Simulation summary

With r2SCAN, we obtain for Pb substituting for In (5-fold site) in Ba2Au4In3Sb (C222) (1 in 9) a density of states within about 0.4 eV of the Fermi level of 0.498 states/eV per atom. With r²SCAN+rVV10+SOC, we obtain for a substitutional palladium impurity at the platinum site in Al2 Ba1 Pt2 (I4/mmm) (Pd doping level: 10%) a density of states within about 0.4 eV of the Fermi level of 0.442 states/eV per atom. Calculations on NbMoB (P21/m) with vdW-DF-cx yield a density of states within about 0.4 eV of the Fermi level of 0.395 states/eV per atom. With r2SCAN, we obtain for Cr3 N4 Ta4 W1 (I4mm) a density of states within about 0.4 eV of the Fermi level of 0.328 states/eV per atom, a shear modulus (Hill average) of 192.1 GPa, a Young's modulus (Hill average) of 481.2 GPa, an energy of mixing from TaCrN and TaWN in the P4/nmm structure of 6.201 meV/atom, a Poisson's ratio (Hill average) of 0.252 and a longitudinal speed of sound in a polycrystal of 6.527 km/s.